Computed values

| formula | space group | case | theory | result | lab value |
|---|---|---|---|---|---|
| orthorhombic Y2Ir | Pnnm | - | r²SCAN | crystal density 7.13 g/cm³; energy above the convex hull of competing phases 85 meV atom⁻¹; cohesive energy 5.80 eV atom⁻¹; density of states at the Fermi energy 0.58 per eV per atom | - |
| hexagonal RaTe | P63/mmc | - | r2SCAN+rVV10 | crystal density 6.22 g/cm³; energy above the convex hull of competing phases 77 meV atom⁻¹; cohesive energy 4.01 eV atom⁻¹ | - |
| Mo2Te3Se | P63/mmc | - | r2SCAN+rVV10 | crystal density 7.37 g/cm³; energy above the convex hull of competing phases 9 meV atom⁻¹; cohesive energy 4.11 eV atom⁻¹ | - |
| monoclinic Hg2Al4GeSiAs8 | C2 | - | r2SCAN+rVV10 | crystal density 5.36 g/cm³; energy above the convex hull of competing phases 30 meV atom⁻¹; cohesive energy 3.42 eV atom⁻¹ | - |
| cubic Sr6MgCu22 | Fm-3m | - | r²SCAN | crystal density 6.41 g/cm³; energy above the convex hull of competing phases 67 meV atom⁻¹; cohesive energy 3.38 eV atom⁻¹; density of states at the Fermi energy 0.37 per eV per atom | - |
| rhombohedral BaNb3O6 | R32 | - | r²SCAN | crystal density 5.67 g/cm³; energy above the convex hull of competing phases 22 meV atom⁻¹; cohesive energy 6.70 eV atom⁻¹; density of states at the Fermi energy 0.21 per eV per atom | - |
| GeTe2 | P63mc | - | r2SCAN+rVV10 | crystal density 6.67 g/cm³; energy above the convex hull of competing phases 117 meV atom⁻¹; cohesive energy 2.95 eV atom⁻¹; density of states at the Fermi energy 0.50 per eV per atom | - |
| CaCu2Ga5 | Immm | - | r²SCAN | crystal density 6.29 g/cm³; energy above the convex hull of competing phases 34 meV atom⁻¹; cohesive energy 3.29 eV atom⁻¹; density of states at the Fermi energy 0.26 per eV per atom | - |
| cubic Y3Fe3Sc2O12 | Ia-3d | - | r2SCAN+U | crystal density 4.81 g/cm³; energy above the convex hull of competing phases 11 meV atom⁻¹ | - |
| hexagonal Al4AsP3 | P63mc | - | r2SCAN+rVV10 | crystal density 2.73 g/cm³; energy above the convex hull of competing phases 8 meV atom⁻¹; cohesive energy 4.28 eV atom⁻¹ | - |
| Mo3AsTe3 | R-3 | no spin | r²SCAN | crystal density 7.05 g/cm³; cohesive energy 3.98 eV atom⁻¹; density of states at the Fermi energy 0.61 per eV per atom | - |
| Ca3LaAsSe3 | I-43m | - | r2SCAN+rVV10 | crystal density 4.40 g/cm³; energy above the convex hull of competing phases 35 meV atom⁻¹; cohesive energy 4.93 eV atom⁻¹ | - |
| orthorhombic CsKAl6O4N4 | C222 | - | r2SCAN+rVV10 | crystal density 3.84 g/cm³; cohesive energy 5.53 eV atom⁻¹ | - |
| trigonal Y3NiSb3 | P-3m1 | - | r²SCAN | crystal density 6.27 g/cm³; energy above the convex hull of competing phases 60 meV atom⁻¹; cohesive energy 4.69 eV atom⁻¹; density of states at the Fermi energy 0.18 per eV per atom | - |
| tetragonal NaGe3P3 | P4/m | - | r2SCAN+rVV10 | crystal density 3.08 g/cm³; cohesive energy 3.55 eV atom⁻¹ | - |
| rhombohedral Ti12Ga4Sn3C8 | R3m | - | GGA-PBEsol | crystal density 5.82 g/cm³; energy above the convex hull of competing phases 97 meV atom⁻¹; density of states at the Fermi energy 0.35 per eV per atom | - |
| Hf5In2H4 | I4/mmm | - | r²SCAN | crystal density 11.20 g/cm³; energy above the convex hull of competing phases 91 meV atom⁻¹; cohesive energy 4.50 eV atom⁻¹; density of states at the Fermi energy 0.57 per eV per atom | - |
| monoclinic K4Cu3NiS5 | Pm | - | r²SCAN | crystal density 2.55 g/cm³; energy above the convex hull of competing phases 56 meV atom⁻¹; cohesive energy 3.48 eV atom⁻¹; density of states at the Fermi energy 0.26 per eV per atom | - |
| rhombohedral Ta2CN2H2 | R-3m | - | r2SCAN+D4 | crystal density 10.12 g/cm³; energy above the convex hull of competing phases 161 meV atom⁻¹; density of states at the Fermi energy 0.18 per eV per atom | - |
| cubic Ca3AlO | Pm-3m | - | r²SCAN | crystal density 2.42 g/cm³; energy above the convex hull of competing phases 13 meV atom⁻¹; cohesive energy 3.94 eV atom⁻¹; density of states at the Fermi energy 0.54 per eV per atom | - |
| ScNi3Al2 | P-3m1 | - | r²SCAN | crystal density 5.87 g/cm³; energy above the convex hull of competing phases 25 meV atom⁻¹; cohesive energy 4.81 eV atom⁻¹; density of states at the Fermi energy 0.50 per eV per atom | - |
| CuSiB6 | Cmce | - | r²SCAN | crystal density 3.65 g/cm³; energy above the convex hull of competing phases 55 meV atom⁻¹; cohesive energy 5.69 eV atom⁻¹ | - |
| rhombohedral KCoO2 | R-3m | - | r2SCAN+U+rVV10 | crystal density 4.96 g/cm³; energy above the convex hull of competing phases 45 meV atom⁻¹ | KCoO2 (tetragonal, P4/nmm): density 3.65 g/cm³ (powder, directly measured, not X-ray density) |
| triclinic La10Mg5Ga2Ge3O29 | P1 | - | r2SCAN+U | crystal density 6.52 g/cm³; energy above the convex hull of competing phases 35 meV atom⁻¹ | - |